## Hf₂Si (space group #140)
RPA@r2SCAN results
formation energy: -0.7 eV atom⁻¹
measured: formation enthalpy -190 kJ/mol (298 K)

## VSnS₂Se₂ (space group #164)
HSE results
largest atomic spin magnetic moment: 1.388 Bohr magnetons

## C₁₂H₂₄MnN₆O₂S₄ (space group #14), pressurized to 4 GPa
r2SCAN+D3(BJ) results
largest atomic spin magnetic moment: 4.262 Bohr magnetons

## Fr₄CdP₂ (space group #166)
GGA-PBEsol results
remark: doubtful: the gap is so narrow that the bands may be inverted
hole effective mass mh* harmonically averaged over directions: 0.901 m_0

## In₄N₃P (space group #160)
r²SCAN results
density of states within about 0.2 eV of the Fermi energy: 0.079 states/eV per atom

## LiSeO4 (space group P-1)
HSE results
calculated lowest direct bandgap: 5.133 eV

## Y₂CoPt₃Si₄ (space group #115)
GGA-PBEsol results
compression modulus: 166 GPa

## Mg₂Ti₂Ir₂InAl (space group #115), (001) biaxial strain, ε = -0.5%
HSE results
lattice parameter along the a axis: 4.411 Å
cell parameter along the c axis: 6.404 Å
density: 8.936 g cm⁻³
mean NN distance: 2.696 Å
distance from titanium to the closest atom in its first coordination shell: 2.667 Å
maximum first-shell bond length around titanium: 3.202 Å

## Pb₃CdSe₄ (space group #123), +2% biaxial strain parallel to (100), zero out-of-plane strain
HSE results
calculated lowest direct bandgap: 0.948 eV

## Fe7Ni2 (space group P-31m)
MEAM (force field) results
remark: without LO-TO splitting
highest Γ-point phonon frequency: 251 1/cm

## TaMnAu₆ (space group #12)
PET-OMat-S (machine-learned potential) results
compression modulus: 144 GPa

## Cu₂CdGeSe₂Te₂ (space group #42)
r²SCAN results
cell volume per atom: 26 Å3/atom